Calculated properties

formula & symmetry & case & method & remark & specific surface energy [J/m²] \\
\hline
V$_4$ZnC$_2$S & P$\bar{6}$m2 & (11$\bar{2}$0) surface, 6.0 Å thick film & PET-MAD-S 1.6 (machine-learned potential) & - & 2.2 \\
V$_4$SnC$_2$Se & P$\bar{6}$m2 & (11$\bar{2}$0) surface, 7.7 Å thick film & DFT (PBEsol) & - & 2.1 \\
Hf3RuPd2 & P4/mmm & (110) surface, 4.5 Å film & HSE06 hybrid DFT & doubtful: it includes the strain energy of another functional's geometry & 1.6 \\
SrAgAl2Si & Imm2 & (010) surface, 10.9 Å film & vdW-DF-C09 & doubtful: it includes the strain energy of another functional's geometry & 1.2 \\
MoSi2-type Au$_2$Al & - & (101) surface, 12.4 Å thick film & r²SCAN+SOC & - & 1.3 \\
Sc5Ag4Al & P4/mmm & (110) surface, 7.2 Å film & PET-MAD-S 1.6 (machine-learned potential) & - & 1.3 \\
La$_2$Pd$_6$Zn & P$\bar{3}$m1 & (10$\bar{1}$1) surface, 7.6 Å thick film & HSE06 hybrid DFT & doubtful: it includes the strain energy of another functional's geometry & 1.2 \\
Pt$_2$GeSn & Pmmn & (100) surface, 4.0 Å thick film & MS-B86bl & doubtful: it includes the strain energy of another functional's geometry & 0.8 \\
Li$_2$Ba$_2$ZrS$_5$ & C2/m & (010) surface, 6.0 Å thick film & optB88-vdW & doubtful: it includes the strain energy of another functional's geometry & 0.9 \\
Nd$_2$Cu$_2$Cd & Cmmm & (110) surface, 4.0 Å thick film & PBEsol+SOC & - & 1.1 \\
Mg2LaPt2 & I4/mmm & (100) surface, 4.1 Å film & DFT-LDA & doubtful: it includes the strain energy of another functional's geometry & 1.2 \\
PbSnS$_2$ & P$\bar{3}$m1 & (10$\bar{1}$0) surface, 4.7 Å thick film & r²SCAN+rVV10+SOC & doubtful: it includes the strain energy of another functional's geometry & 0.3 \\